DFT results

Crystal  Case  Theory  d_min(B_ads···F_surf), nonbonded [Å]  Largest change in boron-fluorine bond length on adsorption [Å]
BF₃ on fluorinated anatase TiO₂(101), 5.2 terminal + 5.2 bridging F per nm²  intact molecule, surface coverage 0.86 nm^-2  r2SCAN+rVV10  2.53  0.008